We ran PBEsol on rescaled r2SCAN geometries on cleavage fracture along a (111) sheet of C_i defects in Al in Fm-3m (3.63 C atoms/nm² (1 per 4 primitive surface cells), charge-neutral supercell, cleaved between atomic layers 2.30 Å apart) (remark: not checked against measurements) and found that its change in the relaxed work of separation per C atom (its segregation energy from the crystal to the new surface, negative if it embrittles) is -0.09 eV, its relative change in the relaxed work of separation (from the pure crystal's) is -2.6 % and its relaxed work of separation (both faces together) is 1.904 J/m².